First-principles data

Crystal  Symmetry  Theory  Result
BaLa2Te3  P-3m1, #164  r2SCAN+rVV10  nearest neighbours (La–Te) 3.22 Å; nearest neighbours (Ba–Te) 3.44 Å
NaCaHgF6  P42nm  r2SCAN meta-GGA  nearest neighbours (Hg–F) 2.08 Å; nearest neighbours (Ca–F) 2.20 Å; nearest neighbours (Na–F) 2.21 Å
MoNi3Pt4  I4/mmm, #139  r2SCAN meta-GGA  nearest neighbours (Ni–Pt) 2.63 Å; nearest neighbours (Mo–Pt) 2.68 Å
BaCuGe3  I4mm  r2SCAN meta-GGA  nearest neighbours (Cu–Ge) 2.52 Å; nearest neighbours (Ba–Ge) 3.41 Å